Calculated properties

Within r2SCAN with half a core hole, an O atom (neighbours In at 1.97 Å (which has 4 O), Zn at 2.01 Å (4 O), In at 2.07 Å (5 O)) in amorphous InGaZnO4 of low density (5.24 g/cm³) (defect-free, quenched sample 7, 1 eV broadening, energy scale calibrated to ZnO's measured peak) (remark: such values missed their lab check; a learned potential made the glass) is found to have an oxygen K-edge XAS onset (0.25 Mb cross-section threshold) of 530.72 eV, a centroid energy of the O K-edge absorption spectrum between 528 and 548 eV of 538.78 eV, a X-ray absorption peak energy Ep (O K edge, 1st of 3 peaks) of 532.4 eV, an energy of the 2nd of 3 maxima in the oxygen K-edge X-ray absorption spectrum of 538.5 eV and an E_peak (O K-edge absorption, peak 3 of 3) of 546.8 eV.